{"compound": "amorphous InGaZnO₄ (a-InGaZnO₄)", "system": "Zn atom (bonded to 5 O; 2.93 Å from the defect) at an O vacancy holding one H (charge -1; as H on metal; the missing O was bonded to 2 In and 1 Zn; nearest metals In at 2.0 Å, In at 2.1 Å, Zn at 2.4 Å, Ga at 2.8 Å and Ga at 2.9 Å)", "method": "HSE06 on r2SCAN geometries", "remark": "such values missed their lab check; a learned potential made the glass; metals trap two of the electrons, and in HSE06 such forms are almost never as stable as charge +1", "quadrupole coupling C_Q of ⁶⁷Zn [MHz]": 24.3}